mBEEF predicts that MgNiSc (Cmcm) has a density of states within about 0.2 eV of the Fermi level of 0.692 states/eV per atom.

AM05 predicts that MgAu2ZnSn (P3m1) (remark: doubtful) has a density of states within about 0.2 eV of the Fermi level of 0.265 states/eV per atom.

DFT (PBEsol) gives Ta4TiW5 (P4/mmm) a density of states within about 0.2 eV of the Fermi level of 0.885 states/eV per atom, a shear modulus (Hill average) of 73.73 GPa, a Young's modulus (Hill average) of 201.5 GPa, an elastic constant C11 of 365.8 GPa, an elastic constant C12 of 184.1 GPa and an elastic constant C13 of 201.9 GPa.

DFT (PBEsol) predicts that rock salt GaP (Fm-3m) has a density of states within about 0.2 eV of the Fermi level of 0.531 states/eV per atom, a mean Fermi velocity of 8.355 10⁵ m/s and an energy relative to the zinc blende structure of 347.3 meV/atom.

DFT-LDA gives CaGeZn (P63/mmc) a density of states within about 0.2 eV of the Fermi level of 0.161 states/eV per atom.

PBEsol+SOC gives Au2V (Immm) (remark: not the ground state) a density of states within about 0.2 eV of the Fermi level of 1.099 states/eV per atom, a largest spin moment on one atom of 1.478 μB and a largest orbital moment on one atom, in size of 0.082 μB.

r²SCAN-L gives AlCuNiZr (F-43m) a density of states within about 0.2 eV of the Fermi level of 0.447 states/eV per atom and a mean Fermi velocity of 3.720 10⁵ m/s.

DFT (r2SCAN) predicts that Ir7Mn (Fm-3m) (remark: not the ground state) has a density of states within about 0.2 eV of the Fermi level of 1.014 states/eV per atom, a spin polarisation near the Fermi level of 40.50 % and a largest spin moment on one atom of 3.649 μB.

hybrid DFT (HSE06) predicts that HfMoZn4 (F-43m) has a density of states within about 0.2 eV of the Fermi level of 0.343 states/eV per atom.

r²SCAN-L predicts that HfTi (P4/mmm) has a density of states within about 0.2 eV of the Fermi level of 2.015 states/eV per atom and a mean Fermi velocity of 2.950 10⁵ m/s.

AM05 gives Au5Pt (Cmmm) a density of states within about 0.2 eV of the Fermi level of 0.307 states/eV per atom.

LDA+SOC gives Sc2SnTe4 (Cmmm) a density of states within about 0.2 eV of the Fermi level of 0.417 states/eV per atom.

BLYP predicts that Cu2MnPt (I4/mmm) (+4.5% uniaxial strain along [110]) has a density of states within about 0.2 eV of the Fermi level of 0.415 states/eV per atom, a mean Fermi velocity of 5.786 10⁵ m/s, a spin polarisation near the Fermi level of -24.37 % and a largest spin moment on one atom of 3.679 μB.

DFT (r2SCAN) gives S2Sb3 (R-3m) a density of states within about 0.2 eV of the Fermi level of 0.547 states/eV per atom.

DFT (PBEsol) gives Co2Nb (Immm) a density of states within about 0.2 eV of the Fermi level of 1.346 states/eV per atom, a mean Fermi velocity of 2.438 10⁵ m/s, a spin polarisation near the Fermi level of -40.49 % and a largest spin moment on one atom of 0.871 μB.

optB86b-vdW gives HfTa3Rh4 (Cm) (+0.8% biaxial strain in the (001) plane) a density of states within about 0.2 eV of the Fermi level of 0.800 states/eV per atom.